Relaxed structures from a DFT study of these cases:
- (tert-butylimido)tris(dimethylamido)tantalum adsorbed on a full inhibitor layer of butanethiol (bound by BuSH → C4H9S* + ½ H2; 6.1 per nm²) on bare Cu(111)
- the reaction Ta(NtBu)(NMe2)3 → Ta(NtBu)(NMe2)2* + NMe2* (Ta(NtBu)(NMe2)3 = (tert-butylimido)tris(dimethylamido)tantalum) at a full inhibitor layer of butanethiol (bound by BuSH → C4H9S* + ½ H2; 6.1 per nm²) on bare Cu(111)
- the reaction [C4H9S]* + Ta(NtBu)(NMe2)3 → NMe2* + [C4H9S]Ta(NtBu)(NMe2)2 (Ta(NtBu)(NMe2)3 = (tert-butylimido)tris(dimethylamido)tantalum) at a full inhibitor layer of butanethiol (bound by BuSH → C4H9S* + ½ H2; 6.1 per nm²) on bare Cu(111)
- the reaction Ta(NtBu)(NMe2)3 → C10H26N4Ta* + H* (by C-H scission; Ta(NtBu)(NMe2)3 = (tert-butylimido)tris(dimethylamido)tantalum) at a full inhibitor layer of butanethiol (bound by BuSH → C4H9S* + ½ H2; 6.1 per nm²) on bare Cu(111)
- (tert-butylimido)tris(dimethylamido)tantalum adsorbed on a full inhibitor layer of butanethiol (bound by BuSH → C4H9S* + ½ H2; 6.1 per nm²), less one molecule per cell, on bare Cu(111)
- the reaction Ta(NtBu)(NMe2)3 → Ta(NtBu)(NMe2)2* + NMe2* (Ta(NtBu)(NMe2)3 = (tert-butylimido)tris(dimethylamido)tantalum) at a full inhibitor layer of butanethiol (bound by BuSH → C4H9S* + ½ H2; 6.1 per nm²), less one molecule per cell, on bare Cu(111)
- the reaction [C4H9S]* + Ta(NtBu)(NMe2)3 → NMe2* + [C4H9S]Ta(NtBu)(NMe2)2* (Ta(NtBu)(NMe2)3 = (tert-butylimido)tris(dimethylamido)tantalum) at a full inhibitor layer of butanethiol (bound by BuSH → C4H9S* + ½ H2; 6.1 per nm²), less one molecule per cell, on bare Cu(111)
- the reaction Ta(NtBu)(NMe2)3 → C10H26N4Ta* + H* (by C-H scission; Ta(NtBu)(NMe2)3 = (tert-butylimido)tris(dimethylamido)tantalum) at a full inhibitor layer of butanethiol (bound by BuSH → C4H9S* + ½ H2; 6.1 per nm²), less one molecule per cell, on bare Cu(111)

They can include metastable forms and reference structures, such as a clean host or a free molecule. Learned potentials proposed many of the starting structures, and made any amorphous part.

A slab (C46Cu108H108N4S9Ta), relaxed in r2SCAN+rVV10 with the first 54 atoms held:
276
Lattice="13.0813 0 0 -6.5407 11.3288 0 0 0 35" pbc="T T F"
Cu 2.907 0 6
Cu 7.267 0 6
Cu 11.628 0 6
Cu 0.727 1.259 6
Cu 5.087 1.259 6
Cu 9.448 1.259 6
Cu -1.454 2.518 6
Cu 2.907 2.518 6
Cu 7.267 2.518 6
Cu 0.727 3.776 6
Cu 5.087 3.776 6
Cu 9.448 3.776 6
Cu -1.454 5.035 6
Cu 2.907 5.035 6
Cu 7.267 5.035 6
Cu -3.634 6.294 6
Cu 0.727 6.294 6
Cu 5.087 6.294 6
Cu -1.454 7.553 6
Cu 2.907 7.553 6
Cu 7.267 7.553 6
Cu -3.634 8.811 6
Cu 0.727 8.811 6
Cu 5.087 8.811 6
Cu -5.814 10.07 6
Cu -1.453 10.07 6
Cu 2.907 10.07 6
Cu 1.454 0 8.055
Cu 5.814 0 8.055
Cu 10.174 0 8.055
Cu -0.727 1.259 8.055
Cu 3.634 1.259 8.055
Cu 7.994 1.259 8.055
Cu 1.454 2.518 8.055
Cu 5.814 2.518 8.055
Cu 10.174 2.518 8.055
Cu -0.727 3.776 8.055
Cu 3.634 3.776 8.055
Cu 7.994 3.776 8.055
Cu -2.907 5.035 8.055
Cu 1.454 5.035 8.055
Cu 5.814 5.035 8.055
Cu -0.727 6.294 8.055
Cu 3.634 6.294 8.055
Cu 7.994 6.294 8.055
Cu -2.907 7.553 8.055
Cu 1.454 7.553 8.055
Cu 5.814 7.553 8.055
Cu -5.087 8.811 8.055
Cu -0.727 8.811 8.055
Cu 3.634 8.811 8.055
Cu -2.907 10.07 8.055
Cu 1.454 10.07 8.055
Cu 5.814 10.07 8.055
Cu 2.168 1.25 10.133
Cu 6.528 1.252 10.13
Cu 10.887 1.251 10.135
Cu -0.004 2.517 10.093
Cu 4.357 2.517 10.092
Cu 8.718 2.519 10.092
Cu 2.18 3.757 10.095
Cu 6.539 3.761 10.093
Cu 10.9 3.759 10.096
Cu -0.013 5.027 10.131
Cu 4.346 5.028 10.133
Cu 8.707 5.028 10.136
Cu -2.184 6.294 10.095
Cu 2.177 6.294 10.092
Cu 6.537 6.295 10.094
Cu -0.001 7.535 10.096
Cu 4.36 7.536 10.094
Cu 8.719 7.535 10.096
Cu -2.193 8.803 10.134
Cu 2.165 8.804 10.133
Cu 6.526 8.804 10.136
Cu -4.365 10.07 10.094
Cu -0.004 10.069 10.095
Cu 4.357 10.071 10.093
Cu -2.18 11.309 10.095
Cu 2.179 11.312 10.093
Cu 6.539 11.311 10.094
Cu 0.737 1.253 12.145
Cu 5.096 1.252 12.142
Cu 9.452 1.257 12.145
Cu -1.446 2.558 12.149
Cu 2.918 2.557 12.15
Cu 7.277 2.564 12.142
Cu 0.737 3.72 12.141
Cu 5.094 3.724 12.14
Cu 9.457 3.726 12.149
Cu -1.443 5.03 12.147
Cu 2.909 5.03 12.147
Cu 7.273 5.033 12.148
Cu 0.737 6.338 12.144
Cu 5.095 6.337 12.147
Cu -1.445 7.501 12.149
Cu 2.916 7.499 12.14
Cu 7.274 7.502 12.148
Cu -3.624 8.806 12.146
Cu 5.089 8.808 12.15
Cu -5.807 10.111 12.149
Cu 2.916 10.115 12.145
Cu -3.624 11.274 12.145
Cu 0.736 11.276 12.14
Cu 5.094 11.278 12.148
Cu -3.626 6.335 12.152
Cu 0.733 8.807 12.153
Cu -1.444 10.108 12.153
S 3.586 1.248 13.915
S 12.31 1.248 13.917
S 7.923 1.256 13.909
S 1.364 5.026 13.915
S 5.744 5.029 13.914
S 10.133 5.03 13.919
S -0.78 8.801 13.93
S 3.545 8.806 13.918
S 7.95 8.806 13.915
H 9.726 0.36 15.229
H 9.737 2.131 15.224
H 5.37 2.158 15.248
H 3.18 4.138 15.225
H 3.167 5.909 15.245
H 7.546 5.924 15.238
H 5.363 7.937 15.239
H 5.35 9.707 15.233
H 1.009 0.338 15.259
H 5.385 0.387 15.265
C 9.099 1.25 15.335
H 1.031 2.108 15.26
H -1.164 4.163 15.284
H 7.539 4.153 15.259
C 2.541 5.017 15.342
H -1.181 5.933 15.28
H -3.343 7.925 15.265
H 0.987 7.909 15.301
C 4.724 8.817 15.345
H -3.358 9.695 15.277
H 1.014 9.678 15.275
C 0.386 1.231 15.362
C 4.744 1.268 15.359
C -1.807 5.042 15.378
C 6.909 5.042 15.352
C -3.985 8.804 15.368
C 0.366 8.805 15.387
C 8.323 1.261 16.637
C 1.763 4.996 16.643
C 6.121 5.059 16.648
C 3.948 8.816 16.648
H 3.319 0.385 16.702
H 7.665 0.385 16.678
H 12 0.381 16.677
C -0.403 1.242 16.657
C 3.957 1.276 16.655
H -1.046 2.13 16.683
H 3.274 2.134 16.658
H 7.661 2.135 16.658
H 1.106 4.117 16.659
H 5.446 4.196 16.672
H 9.812 4.159 16.676
C -2.61 5.035 16.665
H -3.272 5.909 16.686
H 1.098 5.867 16.686
H 5.475 5.945 16.669
H 3.296 7.934 16.683
H 7.637 7.91 16.66
H -1.104 7.975 16.715
C -4.786 8.787 16.656
C -0.428 8.838 16.68
H -5.45 9.659 16.684
H -1.072 9.726 16.688
H 3.278 9.684 16.673
H 9.889 0.403 17.841
H 9.898 2.149 17.802
H 5.501 2.216 17.823
H 3.341 4.119 17.817
H 5.529 7.971 17.839
H 5.497 9.717 17.842
H 1.132 0.332 17.864
H 5.531 0.47 17.884
C 0.49 1.221 17.894
C 4.855 1.332 17.887
C 9.232 1.28 17.86
H 1.172 2.078 17.863
H -1.057 4.161 17.873
H 7.661 4.159 17.853
C -1.729 5.026 17.912
C 2.666 4.98 17.871
C 7.015 5.044 17.884
H -1.078 5.908 17.907
H 3.312 5.865 17.86
H 7.693 5.905 17.853
H -3.24 7.9 17.863
H 1.09 7.943 17.922
C -3.907 8.769 17.903
C 0.461 8.842 17.922
C 4.852 8.832 17.876
H -3.251 9.647 17.902
H 1.155 9.688 17.868
C -0.301 1.24 19.196
C 8.459 1.313 19.17
C 4.065 1.365 19.188
H 3.401 2.233 19.225
H 7.794 2.182 19.217
H 1.243 4.044 19.221
H 9.884 4.116 19.23
C 1.874 4.937 19.17
C -2.539 4.99 19.202
C 6.224 5.058 19.186
H 1.214 5.805 19.249
H 3.443 7.916 19.244
H 7.701 7.862 19.218
C -4.719 8.733 19.191
C 4.066 8.813 19.179
C -0.338 8.918 19.218
H 7.835 0.42 19.285
H 12.117 0.373 19.27
H 3.441 0.472 19.292
H -0.928 2.135 19.263
H 5.565 4.188 19.257
H -3.171 5.878 19.298
H 5.594 5.95 19.257
H -1.027 8.072 19.309
H -5.348 9.624 19.289
H 3.399 9.677 19.252
H -0.941 9.83 19.254
H 9.13 1.361 20.028
H 2.529 4.937 20.044
H 0.361 1.229 20.065
H 4.727 1.414 20.056
H -1.89 4.945 20.08
H 6.886 5.047 20.056
H -4.071 8.685 20.069
H 4.724 8.826 20.051
H 0.31 8.914 20.099
H -0.217 6.405 21.033
H 2.071 7.345 21.016
H -2.678 10.176 21.161
H 2.69 10.712 21.527
H 7.275 1.02 21.761
H -1.33 11.111 21.827
C -0.17 6.408 22.131
C 2.05 7.315 22.114
C -2.218 10.54 22.09
H 10.262 0.609 22.295
H 2.486 6.353 22.421
H 0.177 5.414 22.451
H -1.194 6.538 22.495
H 2.683 8.117 22.489
H -3.507 8.197 22.478
C 3.062 11.086 22.483
H 8.291 2.193 22.615
N 0.7 7.461 22.617
H -2.94 11.22 22.567
C 7.651 1.315 22.742
N -1.865 9.443 22.965
H 3.648 10.295 22.956
C -3.025 8.663 23.349
C 8.426 0.157 23.383
H 6.801 1.588 23.37
N 1.01 10.363 23.545
Ta -0.07 8.958 23.685
H -3.778 9.285 23.853
H -2.752 7.863 24.045
H 9.651 1.431 24.654
C 8.956 0.593 24.755
H -0.91 6.528 25.018
H 2.935 11.093 25.237
H 8.131 0.904 25.397
N -0.206 8.429 25.603
C -0.662 7.091 25.924
H 0.113 6.519 26.455
H 0.536 10.155 26.517
H -1.558 7.107 26.561
C 0.172 9.167 26.79
H 0.965 8.646 27.345
H -0.68 9.286 27.473

A slab (C46Cu108H108N4S9Ta), relaxed in r2SCAN+rVV10 with the first 54 atoms held:
276
Lattice="13.0813 0 0 -6.5407 11.3288 0 0 0 35" pbc="T T F"
Cu 2.907 0 6
Cu 7.267 0 6
Cu 11.628 0 6
Cu 0.727 1.259 6
Cu 5.087 1.259 6
Cu 9.448 1.259 6
Cu -1.454 2.518 6
Cu 2.907 2.518 6
Cu 7.267 2.518 6
Cu 0.727 3.776 6
Cu 5.087 3.776 6
Cu 9.448 3.776 6
Cu -1.454 5.035 6
Cu 2.907 5.035 6
Cu 7.267 5.035 6
Cu -3.634 6.294 6
Cu 0.727 6.294 6
Cu 5.087 6.294 6
Cu -1.454 7.553 6
Cu 2.907 7.553 6
Cu 7.267 7.553 6
Cu -3.634 8.811 6
Cu 0.727 8.811 6
Cu 5.087 8.811 6
Cu -5.814 10.07 6
Cu -1.453 10.07 6
Cu 2.907 10.07 6
Cu 1.454 0 8.055
Cu 5.814 0 8.055
Cu 10.174 0 8.055
Cu -0.727 1.259 8.055
Cu 3.634 1.259 8.055
Cu 7.994 1.259 8.055
Cu 1.454 2.518 8.055
Cu 5.814 2.518 8.055
Cu 10.174 2.518 8.055
Cu -0.727 3.776 8.055
Cu 3.634 3.776 8.055
Cu 7.994 3.776 8.055
Cu -2.907 5.035 8.055
Cu 1.454 5.035 8.055
Cu 5.814 5.035 8.055
Cu -0.727 6.294 8.055
Cu 3.634 6.294 8.055
Cu 7.994 6.294 8.055
Cu -2.907 7.553 8.055
Cu 1.454 7.553 8.055
Cu 5.814 7.553 8.055
Cu -5.087 8.811 8.055
Cu -0.727 8.811 8.055
Cu 3.634 8.811 8.055
Cu -2.907 10.07 8.055
Cu 1.454 10.07 8.055
Cu 5.814 10.07 8.055
Cu 2.176 1.248 10.128
Cu 6.523 1.254 10.131
Cu 10.888 1.258 10.113
Cu 0.001 2.511 10.112
Cu 4.362 2.522 10.085
Cu 8.711 2.513 10.073
Cu 2.178 3.758 10.094
Cu 6.542 3.762 10.093
Cu 10.913 3.753 10.113
Cu -0.007 5.024 10.128
Cu 4.342 5.03 10.133
Cu 8.707 5.036 10.115
Cu -2.179 6.288 10.115
Cu 2.181 6.297 10.083
Cu 6.531 6.288 10.075
Cu -0.002 7.535 10.094
Cu 4.362 7.537 10.092
Cu 8.733 7.528 10.112
Cu -2.185 8.801 10.128
Cu 2.162 8.806 10.131
Cu 6.529 8.811 10.115
Cu -4.359 10.063 10.112
Cu 0.001 10.074 10.083
Cu 4.351 10.064 10.073
Cu -2.181 11.311 10.094
Cu 2.182 11.314 10.091
Cu 6.553 11.305 10.11
Cu 9.445 1.274 12.133
Cu 2.935 2.58 12.135
Cu 7.264 2.575 12.149
Cu 0.751 3.718 12.15
Cu 9.428 3.744 12.081
Cu 5.093 3.751 12.135
Cu 2.897 5.046 12.15
Cu 7.265 5.05 12.139
Cu 0.755 6.357 12.133
Cu 2.914 7.524 12.131
Cu 7.25 7.517 12.082
Cu 0.719 8.822 12.149
Cu 5.087 8.824 12.134
Cu -1.424 10.132 12.134
Cu 2.904 10.126 12.149
Cu 0.734 11.299 12.13
Cu 5.067 11.292 12.079
Cu 0.779 1.236 12.152
Cu 5.08 1.27 12.151
Cu -1.453 2.517 12.2
Cu -1.404 5.014 12.159
Cu -3.631 6.29 12.206
Cu 5.084 6.349 12.153
Cu -1.428 7.498 12.155
Cu -3.582 8.788 12.153
Cu -5.812 10.07 12.202
Cu -3.608 11.27 12.15
S -0.603 1.266 13.931
S 3.487 1.325 13.928
S 7.936 1.3 13.908
S -2.777 5.055 13.948
S 1.285 5.103 13.929
S 5.766 5.082 13.92
S -4.957 8.831 13.938
S -0.877 8.879 13.934
S 3.589 8.854 13.91
H 5.322 2.348 15.122
H 9.715 2.366 15.146
H 3.102 6.156 15.124
H 0.999 9.853 15.107
H 5.387 9.895 15.146
H 7.545 6.139 15.169
H 5.32 0.586 15.303
H 9.789 0.597 15.275
C 4.691 1.479 15.33
C 9.123 1.462 15.321
H 1.13 2.266 15.267
H 3.159 4.391 15.265
H 7.61 4.369 15.295
C 6.948 5.238 15.341
C 2.501 5.262 15.317
H -1.068 6.127 15.263
H 0.951 8.092 15.285
H 5.413 8.125 15.299
C 0.347 9.002 15.322
C 4.771 9.01 15.33
H -3.204 9.793 15.283
C 0.057 2.132 15.428
H -0.418 3.116 15.444
C -2.136 5.966 15.429
H -2.638 6.937 15.433
C -4.283 9.699 15.43
H -4.723 10.699 15.426
H 0.255 0.353 16.614
C 8.341 1.526 16.619
C 3.941 1.614 16.644
H 7.666 2.39 16.591
H 3.33 2.524 16.62
H -1.877 4.214 16.641
C 1.758 5.339 16.639
C 6.163 5.3 16.638
H 1.111 6.225 16.642
H 5.512 6.182 16.627
H -4.17 7.927 16.638
C 3.982 9.11 16.622
C -0.376 9.155 16.65
H 3.356 10.009 16.593
H -0.946 10.093 16.648
H 7.697 0.643 16.7
H 11.766 1.121 16.73
C -0.242 1.328 16.679
H 5.494 4.434 16.695
H 1.091 4.475 16.729
C -2.406 5.173 16.694
H 3.289 8.263 16.688
H 7.368 8.752 16.715
C -4.632 8.921 16.684
H 3.241 0.778 16.751
H 9.608 4.931 16.752
H -1.111 8.351 16.762
H 1.314 9.945 17.731
C 9.241 1.618 17.846
H 5.567 2.492 17.756
H 9.886 2.5 17.759
H 3.374 4.522 17.796
C 2.694 5.379 17.843
H 7.728 6.2 17.813
H 3.333 6.268 17.784
H 1.159 8.207 17.822
C 0.581 9.139 17.84
H 5.561 9.984 17.796
H 5.495 0.75 17.856
H 9.911 0.751 17.864
C 4.871 1.651 17.854
H 1.282 2.22 17.913
H 7.703 4.449 17.872
C 7.057 5.335 17.874
H -0.912 6.142 17.908
H 5.49 8.235 17.874
C 4.868 9.138 17.862
C 0.2 2.048 17.951
H -0.264 3.041 17.974
C -1.984 5.918 17.959
H -2.496 6.888 17.992
C -4.197 9.629 17.965
H -3.106 9.751 17.967
H -4.616 10.642 17.973
C 8.455 1.678 19.148
H 0.307 0.301 19.243
C -0.159 1.291 19.224
C 4.116 1.756 19.173
H 7.762 2.524 19.157
H 3.519 2.671 19.216
H -1.775 4.172 19.236
H 1.307 4.479 19.248
C -2.288 5.138 19.232
C 1.944 5.365 19.168
C 6.266 5.385 19.175
H 5.628 6.273 19.215
H 3.389 8.37 19.249
H 7.353 8.766 19.235
C -4.642 8.886 19.219
C 4.069 9.221 19.156
C -0.134 9.271 19.178
H 3.46 10.129 19.189
H -0.682 10.216 19.24
H 7.862 0.768 19.29
H 3.432 0.912 19.3
H 11.841 1.146 19.304
H 5.617 4.51 19.274
H 9.721 4.939 19.324
H 1.299 6.243 19.27
H -4.202 7.885 19.264
H -0.858 8.463 19.316
H 4.8 1.763 20.026
H 9.116 1.782 20.01
H 2.634 5.357 20.015
H 6.927 5.411 20.044
H 0.564 9.239 20.02
H 4.721 9.226 20.033
H 0.174 1.829 20.115
H -1.97 5.686 20.122
H -4.35 9.417 20.127
H -2.319 10.461 20.919
H -2.349 8.008 21.069
H 2.406 7.375 21.195
H 9.264 0.019 21.628
H 7.025 1.26 21.637
H 2.677 8.949 21.962
C -2.293 10.496 22.018
C 2.465 7.9 22.157
C -2.31 8.104 22.163
H 4.778 0.069 22.318
H 0.748 5.807 22.255
H -3.334 10.572 22.367
H 10.03 1.358 22.504
H 7.814 2.61 22.474
H -1.787 7.22 22.543
H -3.344 8.065 22.536
C 9.473 0.424 22.62
C 7.288 1.662 22.617
N -1.641 9.325 22.563
H 3.313 7.471 22.712
N 1.229 7.768 22.899
H 6.367 1.857 23.171
C 0.918 6.38 23.18
H 3.558 11.039 23.16
C 8.161 0.658 23.382
N 0.917 10.744 23.502
Ta 0.046 9.201 23.624
H 1.733 5.89 23.732
H 0.017 6.291 23.796
H 8.995 2.167 24.712
C 8.473 1.209 24.779
H -1.82 7.429 24.97
H 9.106 0.508 25.327
H 7.549 1.353 25.342
N -0.373 8.853 25.545
C -1.398 7.883 25.873
H -2.233 8.349 26.417
H -1.003 7.071 26.5
H 0.914 10.227 26.452
C 0.153 9.499 26.728
H -0.64 10.02 27.285
H 0.606 8.768 27.413

A slab (C46Cu108H108N4S9Ta), relaxed in r2SCAN+rVV10 with the first 54 atoms held:
276
Lattice="13.0813 0 0 -6.5407 11.3288 0 0 0 35" pbc="T T F"
Cu 2.907 0 6
Cu 7.267 0 6
Cu 11.628 0 6
Cu 0.727 1.259 6
Cu 5.087 1.259 6
Cu 9.448 1.259 6
Cu -1.454 2.518 6
Cu 2.907 2.518 6
Cu 7.267 2.518 6
Cu 0.727 3.776 6
Cu 5.087 3.776 6
Cu 9.448 3.776 6
Cu -1.454 5.035 6
Cu 2.907 5.035 6
Cu 7.267 5.035 6
Cu -3.634 6.294 6
Cu 0.727 6.294 6
Cu 5.087 6.294 6
Cu -1.454 7.553 6
Cu 2.907 7.553 6
Cu 7.267 7.553 6
Cu -3.634 8.811 6
Cu 0.727 8.811 6
Cu 5.087 8.811 6
Cu -5.814 10.07 6
Cu -1.453 10.07 6
Cu 2.907 10.07 6
Cu 1.454 0 8.055
Cu 5.814 0 8.055
Cu 10.174 0 8.055
Cu -0.727 1.259 8.055
Cu 3.634 1.259 8.055
Cu 7.994 1.259 8.055
Cu 1.454 2.518 8.055
Cu 5.814 2.518 8.055
Cu 10.174 2.518 8.055
Cu -0.727 3.776 8.055
Cu 3.634 3.776 8.055
Cu 7.994 3.776 8.055
Cu -2.907 5.035 8.055
Cu 1.454 5.035 8.055
Cu 5.814 5.035 8.055
Cu -0.727 6.294 8.055
Cu 3.634 6.294 8.055
Cu 7.994 6.294 8.055
Cu -2.907 7.553 8.055
Cu 1.454 7.553 8.055
Cu 5.814 7.553 8.055
Cu -5.087 8.811 8.055
Cu -0.727 8.811 8.055
Cu 3.634 8.811 8.055
Cu -2.907 10.07 8.055
Cu 1.454 10.07 8.055
Cu 5.814 10.07 8.055
Cu 6.529 1.246 10.13
Cu 10.878 1.241 10.139
Cu 2.157 1.277 10.129
Cu -0.002 2.512 10.099
Cu 4.326 2.511 10.089
Cu 8.717 2.511 10.105
Cu 2.174 3.743 10.088
Cu 6.537 3.743 10.096
Cu 10.895 3.749 10.095
Cu -0.017 5.018 10.138
Cu 4.333 5.01 10.09
Cu 8.725 5.027 10.108
Cu -2.187 6.294 10.101
Cu 2.175 6.279 10.097
Cu 6.552 6.307 10.089
Cu -4.356 7.543 10.113
Cu 0.002 7.522 10.098
Cu 4.354 7.536 10.075
Cu -2.189 8.807 10.13
Cu 2.17 8.788 10.138
Cu 6.534 8.804 10.139
Cu -4.35 10.093 10.105
Cu -0.001 10.063 10.091
Cu 4.365 10.062 10.1
Cu -6.535 11.321 10.1
Cu -2.184 11.327 10.1
Cu 2.182 11.3 10.097
Cu 5.111 1.312 12.126
Cu -1.445 2.551 12.149
Cu 0.752 3.712 12.12
Cu 5.094 3.77 12.103
Cu -1.474 5.024 12.145
Cu 2.948 4.962 12.108
Cu 7.255 5.027 12.093
Cu 5.103 6.227 12.082
Cu 2.933 7.45 12.149
Cu -1.447 7.488 12.142
Cu -3.617 8.84 12.149
Cu 0.733 8.789 12.138
Cu -5.798 10.114 12.129
Cu -1.459 10.146 12.134
Cu 2.917 10.094 12.147
Cu 5.092 11.245 12.15
Cu 0.741 11.263 12.133
Cu 2.9 0.06 12.151
Cu 0.715 1.251 12.159
Cu 9.423 1.25 12.169
Cu 7.263 2.598 12.179
Cu 9.455 3.73 12.154
Cu -3.634 6.329 12.172
Cu 0.736 6.299 12.165
Cu 7.243 7.466 12.198
Cu 5.095 8.75 12.153
S 3.524 1.609 13.687
S 7.769 1.238 13.928
S 12.222 1.247 13.926
S 1.536 4.982 13.885
S -0.802 8.795 13.885
S 3.554 8.784 13.908
S 7.98 8.777 13.905
S 10.014 5.003 13.972
H 6.319 5.461 14.735
H 5.09 0.303 14.99
H -1.07 4.137 15.033
H 3.485 4.272 15.112
H -1.152 5.903 15.134
H 3.332 6.047 15.097
H 1.046 0.499 15.203
H 9.643 0.472 15.243
C 4.08 0.676 15.177
H 0.888 2.266 15.226
H 7.522 4.28 15.24
C 2.794 5.106 15.25
H 0.935 7.789 15.211
H -3.094 8.827 15.246
H 5.366 9.668 15.227
C 0.341 1.324 15.333
H 9.454 2.231 15.317
C -1.728 4.981 15.253
H 5.29 7.903 15.328
C 0.339 8.696 15.341
H 1.009 9.557 15.269
H -3.124 11.141 15.278
C 8.919 1.28 15.376
H -3.977 7.306 15.412
C -4.084 8.395 15.403
C 4.693 8.818 15.366
C 6.596 4.776 15.544
H 5.815 4.014 15.604
H 4.747 2.366 16.32
C 4.033 1.54 16.424
H 3.042 1.998 16.52
H 1.51 4.118 16.641
C -2.351 4.867 16.631
C 2.079 5.052 16.584
H 1.335 5.856 16.624
H -1.152 7.842 16.63
C -0.458 8.692 16.63
C 3.88 8.922 16.643
H 3.28 9.839 16.617
H -4.865 10.014 16.579
H 7.594 0.181 16.659
H 12.128 0.284 16.692
C 8.127 1.14 16.664
C -0.408 1.234 16.651
H 7.354 1.917 16.702
H 11.911 2.021 16.692
H 10.144 3.943 16.682
H 7.525 6.296 16.748
H 3.163 8.094 16.684
H 7.313 8.522 16.73
C -4.754 8.925 16.654
H -1.081 9.593 16.668
H -3.065 5.687 16.78
C 6.767 5.513 16.862
H 5.833 6.021 17.13
H 5.363 0.327 17.6
H -0.616 4.055 17.618
C 4.354 0.746 17.686
H 8.107 4.076 17.724
H 3.757 4.356 17.749
H -0.727 5.797 17.696
H 1.303 0.586 17.787
H 1.042 2.313 17.818
C -1.322 4.88 17.757
C 3.006 5.153 17.791
H 3.564 6.095 17.753
H 1.053 7.733 17.827
H -2.964 9.011 17.844
H -2.87 11.219 17.753
H 9.781 0.453 17.864
C 9.007 1.228 17.908
C 0.52 1.35 17.856
H 9.547 2.182 17.901
H 5.354 7.991 17.903
C -3.966 8.58 17.914
C 0.429 8.633 17.87
C 4.752 8.905 17.894
H 1.127 9.478 17.858
H 5.467 9.735 17.852
C 7.181 4.594 18.002
H -3.816 7.493 17.956
H 6.424 3.815 18.148
H 4.933 2.437 18.918
C 4.255 1.582 18.951
H 3.245 1.979 19.09
C -1.973 4.783 19.128
C 2.236 5.067 19.102
H 7.677 0.144 19.242
C 8.211 1.098 19.201
C -0.214 1.221 19.184
H 10.524 3.863 19.227
H 1.695 4.119 19.181
H 1.5 5.873 19.184
H 8.1 6.161 19.187
H -1.055 7.792 19.217
C -0.369 8.643 19.169
C 3.95 8.979 19.185
C -4.644 9.061 19.189
H 3.352 9.893 19.237
H -4.771 10.148 19.18
H 12.386 0.242 19.276
H 7.462 1.891 19.288
H -0.994 1.982 19.276
C 7.439 5.303 19.319
H -2.658 5.62 19.288
H 3.266 8.128 19.267
H 7.445 8.616 19.31
H -0.969 9.554 19.256
H 4.508 1.008 19.845
H -1.235 4.799 19.933
H 0.469 1.338 20.03
H 2.91 5.133 19.963
S 5.876 5.984 20.05
H 0.288 8.593 20.04
H 4.616 8.955 20.049
H 8.86 1.153 20.079
H 7.88 4.639 20.061
H -4.054 8.807 20.072
H -3 6.868 21.07
Cu 5.085 4.389 21.195
H 2.915 1.577 21.633
H 9.53 4.434 21.641
H 2.415 3.277 21.681
H -6.009 10.515 21.657
H 4.662 10.213 22.009
N 4.444 2.972 22.116
C -2.78 7.013 22.129
H 5.286 1.021 22.165
C 3.072 2.543 22.153
H -1.73 6.763 22.3
H -4.898 9.276 22.27
Ta 6.318 6.795 22.351
H -2.926 8.067 22.37
N 6.154 8.776 22.417
C 7.223 9.757 22.439
H 4.052 8.689 22.648
C 5.308 1.987 22.709
H 6.346 2.329 22.723
C 9.671 4.652 22.701
N 8.012 6.414 22.674
C 4.877 9.402 22.717
H 3.524 6.609 22.764
H -2.382 4.399 22.969
C 9.386 6.131 22.987
H 2.713 2.392 23.189
H 8.992 4.02 23.277
H -5.824 10.281 23.404
H 3.402 5.042 23.555
C 3.815 6.053 23.665
H 4.871 9.829 23.729
H 5.021 1.753 23.752
N 5.26 5.983 23.806
C -3.451 6.432 24.47
H 3.351 6.55 24.527
H 5.27 4.08 24.676
H -2.405 6.256 24.728
H -3.696 7.473 24.688
C 5.641 5.094 24.881
H 6.724 5.061 24.973
H 9.007 5.793 25.097
H 5.214 5.426 25.836
